Simulation summary

According to r²SCAN+rVV10 with HSE06 band edges, a Co substitutional on Ge in rhombohedral germanium telluride (atoms exchanged with reservoirs of the pure elements) (remark: not checked against measurements) has a ΔH_f (E_F = E_VBM + E_g/2) of 0.38 eV and a stable charge state q at midgap E_F of -1 e.
At the rev-vdW-DF2 with HSE06 band edges level, a Gd substitutional on Si in GeSi₃ in No. 115 (ordered alloy, host site 2g (neighbors: 2 × Si, 2 × Ge, ⟨d⟩ = 2.38 Å), μ_i = μ_i(pure element)) (remark: not converged with the cell's size; the guest's 4f shell is frozen; not checked against measurements) shows a ΔH_f (E_F = E_VBM + E_g/2) of 1.98 eV and a stable charge state q at midgap E_F of -1 e.
According to rev-vdW-DF2 with HSE06 band edges, an In substitutional on Ba in tetragonal perovskite barium titanate (atoms exchanged with reservoirs of the pure elements) (remark: the perfect host is probably unstable at 0 K; not checked against measurements) has a ΔH_f (E_F = E_VBM + E_g/2) of 4.85 eV and a stable charge state q at midgap E_F of 1 e.
According to HSE, a Na substitutional on Ti in cubic strontium titanate in No. 221 (atoms exchanged with reservoirs of the pure elements) (remark: a hybrid suits this metal reservoir poorly; not checked against measurements) has a ΔH_f (E_F = E_VBM + E_g/2) of 8.19 eV, a stable charge state q at midgap E_F of -3 e, a formation energy at the VBM for charge state 0 of 11.24 eV and a formation energy at the VBM for charge state -3 of 13.19 eV.
According to HSE, an In substitutional on Sc in cubic scandium oxide in No. 206 (8a site, 6-fold coordinated by O, average neighbour distance 2.12 Å, with elemental reservoirs) (remark: a hybrid suits this metal reservoir poorly; not checked against measurements) has a ΔH_f (E_F = E_VBM + E_g/2) of 5.52 eV, a stable charge state q at midgap E_F of 0.00 e, a formation energy at the VBM for charge state 0 of 5.52 eV and a formation energy at the VBM for charge state -2 of 16.09 eV.
At the r²SCAN with HSE06 band edges level, C on O's site in anatase TiO2 in I41/amd (with the pure elements as reservoirs) (remark: an unsure finite-size correction; not checked against measurements) shows a ΔH_f (E_F = E_VBM + E_g/2) of -0.01 eV and a stable charge state q at midgap E_F of 6 e.
At the HSE level, As at an interstitial site in HZO in No. 2 (ordered compound, μ_i set to the pure elements) (remark: a lower state may be missing; not checked against measurements) shows a ΔH_f (E_F = E_VBM + E_g/2) of 4.04 eV, a stable charge state q at midgap E_F of 3 e, a formation energy at the VBM for charge state +3 of -4.14 eV, a formation energy at the VBM for charge state +1 of 1.91 eV, a formation energy at the VBM for charge state -1 of 10.23 eV and a formation energy at the VBM for charge state -3 of 19.08 eV.
According to rev-vdW-DF2 with HSE06 band edges, Cu at an interstitial site in alpha-gallium oxide in No. 167 (atoms exchanged with reservoirs of the pure elements) (remark: a lower state may be missing; not checked against measurements) has a ΔH_f (E_F = E_VBM + E_g/2) of 2.65 eV and a stable charge state q at midgap E_F of 2 e.